Calculated properties

Q: What does LAK ΔSCF on r²SCAN geometries give for an In atom (with a share of the trapped electrons; neighbours O at 2.09, 2.12 and 2.34 Å; nearest metal Zn at 2.95 Å; 3.65 Å from the defect) at interstitial H (charge -1; as a hydroxyl; nearest metals Zn at 2.7 Å, In at 2.7 Å, In at 2.8 Å, Zn at 2.8 Å and In at 3.0 Å) in non-crystalline In-Zn oxide of metal composition In:Zn = 1:1 (remark: not checked against measurements; a learned potential made the glass; it may ionize in a larger cell; metals trap two of the electrons, and in HSE06 such forms are almost never as stable as charge +1; includes a lasting rearrangement of the glass; without the cell's charged background, about 0.2 eV higher per unit of positive charge)?
A: The In 3d core-level shift (CLS) from the mean In binding energy in the pristine film is -0.09 eV.

Task: estimate the DFT (PBEsol) result for Ca-substituted perovskite BaTiO3 (7 Ca on Ba sites per 8 formula units) (one quasi-random cell, stress-free, space group Pm, pseudocubic axes a ≤ b ≤ c) (remark: the same calculation in PBEsol on the r2SCAN+rVV10 structure missed its lab check).
Answer: ion-clamped dielectric constant in the a direction 6.01, ε^∞_bb 5.66 and c-axis electronic dielectric constant 5.73

Task: estimate the DD-PBE0 on HSE06 geometries result for As on O's site in beta-Ga2O3 (C2/m) (charge 0, spin 1/2, on the O site with 3 Ga at a mean 1.91 Å, about Cs symmetry, nucleus: Ga with 6 O at 1.94 to 2.09 Å, 4.46 Å from the atom with the most spin, mean of 2 alike) (remark: this charge is never the stable one; the isotropic part lacks core polarization).
Answer: Fermi contact term for ⁶⁹Ga 24.2 MHz and ⁶⁹Ga anisotropic hyperfine parameter b (A∥ = a + 2b) 2.10 MHz

Task: estimate the r2SCAN meta-GGA result for a Si dangling bond (backed by three O) with As in place of the Si near the interface of SiO2 on the polar faces of 4H-SiC (4.6 Å into the amorphous SiO2 from interface 1, the Si face, (0001), of 4H-SiC against SiO2) (remark: one site in one model; not checked against measurements).
Answer: passivation reaction energy (negative if exothermic) exchanging atoms with grey As and Si (Fermi level at mid-gap of 4H-SiC) 1.78 eV

Task: estimate the r²SCAN on r²SCAN+rVV10 geometries result for one CO molecule in regular-density glassy SiO2 (structure created by bond switching) (at one cell's lowest site, centred 3.03 Å from the nearest atom of the undisturbed glass, closest contact O to O 2.96 Å) (remark: not checked against measurements; the glass is a bond-switching model).
Answer: E_sol (vs. free gas, < 0 if bound) -0.06 eV

Task: estimate the binary-encounter-Bethe (BEB) theory on Hartree-Fock orbitals with an ωB97M-V threshold result for gaseous WF5 (name: tungsten pentafluoride) (remark: not checked against measurements; Hartree-Fock's electronic state may differ from DFT's).
Answer: total electron-impact ionization cross section at 10 eV 0.00993 Å², total electron-impact ionization cross section at 12 eV 0.0907 Å², total electron-impact ionization cross section at 15 eV 0.206 Å², total electron-impact ionization cross section at 20 eV 0.600 Å², total electron-impact ionization cross section at 30 eV 2.95 Å² and total electron-impact ionization cross section at 50 eV 5.77 Å²

Q: What does r²SCAN+rVV10 give for SiH4 on clean Si(100)-p(2×2) with buckled dimers (coverage 0.85 per nm², intact) (remark: at best metastable, as a reacted form is lower in r2SCAN+rVV10)?
A: The Q_Bader(adsorbate), net is -0.02 e and the ΔE_vac on adsorption is -0.40 eV.

Task: estimate the r2SCAN meta-GGA result for a Si dopant on a N site in Ta4N5 (I4/m, #87) (the lowest of the inequivalent sites) (remark: not checked against measurements).
Answer: defect formation energy of dissolved Si, chemical potentials set by bulk Si and N2 5.10 eV

Task: estimate the r2SCAN meta-GGA result for a Ga–C defect pair (Ga_{Si}–C_{i}) in 4H-SiC (4H polytype, charge -1, Cs symmetry).
Answer: C–C bond length at the defect 1.345 Å and net μ_spin 0 μB

Task: estimate the dielectric-dependent range-separated hybrid r²SCAN result for Mo on an inner site of N in free-standing monolayer MoSi2N4 (remark: such values missed their lab check).
Answer: ε(−1/−2) − Ev 3.01 eV, Ec − ε(−1/−2) -0.16 eV and charge-state transition energy E(-1/-2) on the absolute vacuum scale -3.02 eV

Q: What does PBE0-D3(BJ)//ωB97X-D3(BJ) give for the gas-phase dissociative electron attachment e⁻ + n-C3F7OCF=CF2 → CF2OCFCF2⁻ + C2F5 (parent molecule: perfluoro(propyl vinyl ether)) (remark: not checked against measurements)?
A: The thermodynamic threshold energy at 0 K is 1.66 eV.

Q: What does r²SCAN+rVV10//rev-vdW-DF2 give for the reaction HCl* → Cl* + H* on Rh(111) precovered with 7.9 CO per nm² (1.01 nm² cell) (remark: not checked against measurements; the slab's lower magnetic state isn't used)?
A: The reaction energy for separately adsorbed reactants and products is -0.97 eV.

Q: What does rev-vdW-DF2 on r²SCAN+rVV10 geometries give for one Kr atom in porous organosilica glass (SiCOH) with Me/Si = 2/3 (simulation cell: Si27C18O45H54) (at one cell's bottleneck, centred 3.04 Å from the nearest atom of the undisturbed glass, closest contact Kr to H 3.08 Å) (remark: not checked against measurements; the glass is a bond-switching model; what the saddle joins is unconfirmed; a lower path may be missing; the top is approximate, as no saddle converged)?
A: The permeation energy barrier ΔE_perm (top of the easiest pathway through the glass, with the free gas as zero) is -0.10 eV and the diffusion barrier (highest point on the lowest-barrier path through the glass, relative to the lowest-energy site) is 0.10 eV.

Q: What does HSE06 hybrid DFT give for a C–N defect pair (C_{Al}–N_{O}) in corundum (Al2O3) (charge -1, spin 1/2, about C1 symmetry, nucleus: Al with 5 O at 1.87 to 1.99 Å and 1 N at 2.01 Å, 2.87 Å from the atom with the most spin) (remark: this charge is never the stable one; the isotropic part lacks core polarization)?
A: The smallest-magnitude principal value of the ²⁷Al hyperfine tensor is 35.6 MHz, the intermediate-magnitude principal value of the ²⁷Al hyperfine tensor is 36.1 MHz and the largest-magnitude principal value of the ²⁷Al hyperfine tensor is 45.0 MHz.

Q: What does DFT-LDA give for Ca-substituted Pbca ZrO2 (antipolar orthorhombic), Ca/(all cations) = 3.12%, compensating O vacancy site fraction = 1.56% (clamped to the polar phase's (111) plane at -1% biaxial strain, in its own lowest orientation, one quasi-random Zr31CaO63 cell) (remark: not checked against measurements)?
A: The computed band gap (counting any defect levels) is 3.62 eV.

Q: What does RPBE ΔSCF on r²SCAN+rVV10 geometries give for an O atom (bonded to H and C, and to W of the surface) of intact adsorbed MeOH on pristine W(110) (coverage 0.88 per nm²) (remark: its lab check passed, but had no case like this)?
A: The Fermi-referenced O 1s XPS binding energy calibrated to a single measured peak is 533.55 eV.

Q: What does HSE06 hybrid DFT give for Li2Sb (P-62c, #190) (r2SCAN structure) (remark: this method found a gap on its coarse mesh, which may be false)?
A: The a-axis ρ₀λ figure of merit in the constant-mean-free-path approximation is 332 ×10⁻¹⁶ Ω m², the product of bulk resistivity and electron mean free path for current along c, with constant mean free path is 21.8 ×10⁻¹⁶ Ω m² and the ρλ (constant λ, from direction-averaged σ) is 57.8 ×10⁻¹⁶ Ω m².

Task: estimate the CCSD(T)-corrected RPA+rSE//r²SCAN+rVV10 result for AlCl3 on a-Si3N4 with 4.3 NH2 and 4.3 NH per nm² (coverage 0.86 per nm², intact) (remark: not checked against measurements; one small patch, and a learned potential made the glass; counts from the monomer, though the vapour can be largely dimers; the surface is metastable, as it has a lower form).
Answer: adsorption energy (negative if bound) -2.46 eV

Q: What does transition-state theory on PBE0-D3(BJ) give for the gas-phase reaction SnH3Me → SnH2 + CH4 (remark: not checked against measurements)?
A: The log10 k∞ (s⁻¹) at 200 °C is -10.9, the log10 k∞ (s⁻¹) at 300 °C is -6.6 and the log10 k∞ (s⁻¹) at 400 °C is -3.5.

Task: estimate the one-shot HSE06 on r²SCAN+rVV10 orbitals and geometries result for a freestanding HfO2 membrane with (100) faces and 5 cation layers, derived from the centrosymmetric Pbcn polymorph (indexed on a 4.9 × 5.7 × 5.2 Å cell, bare) (remark: not checked against measurements; the k-mesh can miss a band edge).
Answer: IP (average of both sides) 8.46 eV, mean electron affinity of the two faces 2.87 eV and computed band gap (counting any surface states) 5.59 eV

Task: estimate the r²SCAN+rVV10//rev-vdW-DF2 result for an adlayer of Cp on Si-terminated MnP-type RhSi(011) (axes b < a < c) (1.58 nm² cell) (remark: not checked against measurements).
Answer: average formation energy per adsorbate at a coverage of 0.6 nm⁻², relative to gas-phase CH4 and H2 5.64 eV, average formation energy per adsorbate at a coverage of 1.3 nm⁻², relative to gas-phase CH4 and H2 5.74 eV, average formation energy per adsorbate at a coverage of 1.9 nm⁻², relative to gas-phase CH4 and H2 5.79 eV, average formation energy per adsorbate at a coverage of 2.5 nm⁻², relative to gas-phase CH4 and H2 5.79 eV, average formation energy per adsorbate at a coverage of 3.2 nm⁻², relative to gas-phase CH4 and H2 5.88 eV and average formation energy per adsorbate at a coverage of 3.8 nm⁻², relative to gas-phase CH4 and H2 5.98 eV

Q: What does r2SCAN meta-GGA give for an O atom (bonded to 1 In and 2 Ga; 2.78 Å from the defect) at an O vacancy (charge 0; the missing O was bonded to 1 Ga and 3 Zn; nearest metals Ga at 1.5 Å, Zn at 1.5 Å, Zn at 2.6 Å, Zn at 2.7 Å and Ga at 3.6 Å) in glassy InGaZnO4 (remark: not checked against measurements; a learned potential made the glass; with the core hole its sign may differ)?
A: The O 1s binding energy shift in the initial-state approximation, relative to the O mean in the pristine film is -0.08 eV and the O 1s binding energy shift in the initial-state approximation, relative to the same atom without the defect is -0.17 eV.

Q: What does ωB97X-D3(BJ) give for the bimolecular oxidative-addition reaction between PtCl2(CO)2(g) and CH4(g) producing PtH(CH3)Cl2(CO)2(g)?
A: The q_Hirshfeld(Pt) in the product is 0.42 e.

Q: What does r²SCAN+rVV10 give for the reaction 1/2 O2(g) → O(surface) on O-covered Cu(111) at a coverage of 6.1 O atoms/nm², starting from the clean surface (0.66 nm² cell) (remark: this method missed its lab check)?
A: The mean energy of reaction for building up this coverage from zero is -1.78 eV and the mean ΔE_rxn from 4.6 nm⁻² up to this coverage is -1.44 eV.